Crystal  Symmetry  System  Method  Remark  Result
germanium (Ge)  -  vanadium in an interstitial position, at the measured lattice, charge +2, spin 3/2, about Td symmetry, nucleus: Ge with 4 Ge at 2.44 to 2.45 Å, 6.19 Å from the atom with the most spin, mean of 12 alike  HSE06  the isotropic part lacks core polarization  ⁷³Ge hyperfine principal value A1 (ordered by increasing magnitude) -0.57 MHz; ⁷³Ge principal hyperfine coupling constant of intermediate magnitude -0.58 MHz; ⁷³Ge A-tensor eigenvalue of largest magnitude -0.65 MHz
clean TiC(100) surface  -  ordered monolayer of the thiol C4H10S (R-SH → RS* + ½ H2, R = butyl), 3.57 molecules/nm², 1 per cell  r²SCAN+rVV10 on rev-vdW-DF2 geometries  not checked against measurements  ΔE_rxn per molecule (vs uncoated surface + gas, negative if favourable) -1.19 eV; work function Φ of the uncoated substrate 4.56 eV
an O vacancy with added H near the interface of SiO2 on Si(001)  -  5.3 Å into the amorphous SiO2 from interface 1  TASK  one site in one model; shallow levels aren't counted  preferred charge state for a Fermi level at the Si valence-band edge 1 e; stable charge state at the Si CBM 0.00 e
4H-SiC(0001), with one H on each top Si atom  -  etch step (*C)3Si• + HCl(g) → (*C)3SiCl + H(g) (the dangling bond taking Cl from HCl), 0.98 nm² cell  r²SCAN+rVV10  on the hexagonally stacked one of this polytype's two terraces  zero-point energy term ΔZPE in the reaction barrier from the adsorbed state -0.10 eV; ΔE_ZPE of the transition state vs. separated reactants -0.08 eV; vibrational zero-point correction to ΔE_ads of the unreacted molecule 0.02 eV; zero-point vibrational energy (ZPVE) correction to the reaction energy, with reactants and products at infinite separation -0.13 eV
adsorbed CH3 on IrAl(110) (mixed Al/Ir termination, Cl precoverage 7.8 nm⁻²)  -  cell cross-section 1.02 nm^2  r²SCAN+rVV10//rev-vdW-DF2  the same calculation in rev-vdW-DF2 missed its lab check on clean surfaces; the layer rearranges into a higher form than its reference, and a lower one may exist  E_ads (negative if bound) -1.08 eV; ΔΔE_ads vs. clean surface (positive = weaker binding) 0.85 eV
amorphous In2O3  -  In atom (with a share of the trapped electrons; neighbours O at 2.15, 2.15, 2.18, 2.21 and 2.45 Å; nearest metal In at 2.86 Å; 2.67 Å from the defect) at interstitial H (charge -1; as a hydroxyl; nearest metals In at 2.4 Å, In at 2.5 Å, In at 2.7 Å, In at 2.9 Å and In at 2.9 Å)  r²SCAN  such values missed their lab check, which had only other elements; a learned potential made the glass; it may ionize in a larger cell; metals trap two of the electrons, and in HSE06 such forms are almost never as stable as charge +1; includes a lasting rearrangement of the glass  quadrupole coupling constant C_Q of ¹¹⁵In 223 MHz; electric field gradient asymmetry parameter 0.12
adsorbed Cl adatom on a free-standing single puckered layer of GeSe  -  -  rev-vdW-DF2  a carrier spreads over the cell; its spin or shape changed in this method; not checked against measurements  binding energy of the free neutral atom to the sheet (positive if bound) 2.53 eV
hydroxylated hexagonal La2O3(0001) (10.0 OH/nm²)  -  O atom (bonded to Mo) of intact adsorbed MoO2Cl2, coverage = 0.83/nm2  r²SCAN ΔSCF on r²SCAN+rVV10 geometries  not checked against measurements; one of several forms of this termination; the surface is metastable, as it has a lower form; partly dissociated, with a bond stretched by over 18%; a bond of the surface opens; a little less sure, as it converged slowly  O 1s binding energy shift relative to O bonded to Mo in gas-phase MoO2Cl2 -4.12 eV; final-state relaxation contribution to the O 1s chemical shift from oxygen bonded to molybdenum in the free MoO2Cl2 molecule -1.52 eV
hafnium zirconate (HfZrO4)  Pc, monoclinic  Ti incorporated on the Hf sublattice neighboring Al incorporated on the Hf sublattice (Ti_Hf–Al_Hf), polar orthorhombic, layer-by-layer Hf/Zr ordering on (001), defect charge -1  r²SCAN  such values missed their lab check, which had only other elements  Hf 4f binding energy shift relative to defect-free bulk in the initial-state approximation (single atom 4.3 Å from the defect centre) -0.35 eV; Zr 3d binding energy shift relative to defect-free bulk in the initial-state approximation (single atom 4.5 Å from the defect centre) -0.20 eV; Zr 3d binding energy shift relative to defect-free bulk in the initial-state approximation (single atom 5.3 Å from the defect centre) -0.34 eV
Al2O3(1-102) (α phase, clean surface)  -  etch step (*F)2(*O)(*OH)2AlF → the surface without it + AlF3(g) (AlF3 leaving; once the site has reacted with 3 HF), supercell cross-section 1.22 nm²  rev-vdW-DF2//r²SCAN+rVV10  not checked against measurements; other bonds change too  reaction energy to separated products 3.59 eV; E_des of the gaseous product 3.24 eV
F-43m 3C-SiC with Mn impurities filling 3.12% of the C sites (N_Mn = 1.5×10²¹ cm⁻³)  -  periodic charge-neutral dopants, lattice of the undoped crystal from r2SCAN, site point group m, no spin-orbit coupling  TASK on r²SCAN geometries  not checked against measurements; another form is close in energy, and other methods may prefer it  calculated average energy of the lowest minority-spin dopant band in the gap above the VB edge 0.56 eV; calculated bottom of the lowest minority-spin impurity band in the gap, above the valence band edge 0.36 eV; calculated top of the lowest impurity band in the minority-spin channel in the band gap, measured from the valence band maximum 0.72 eV; occupancy of the lowest minority-spin impurity band in the band gap 100 %; localization on Mn of the lowest minority-spin impurity band in the gap 50 %; projection of the lowest minority-spin in-gap impurity band onto the atoms adjacent to Mn 17 %
inward N diffusion at the C54 TiSi2(131) surface with Si/Ti termination  -  axes a < b < c, the most weakly bound atom of an adsorbed layer of 9.5 N atoms/nm² (7 per cell), with the others left on the surface, from its most stable site on the surface to that up to 2.15 Å deep  r²SCAN+rVV10 on rescaled rev-vdW-DF2 geometries  not checked against measurements; the layer reconstructs the surface, and other reconstructions may be lower; a lower route may have been missed  effective barrier for the overall process, ZPE not included 1.87 eV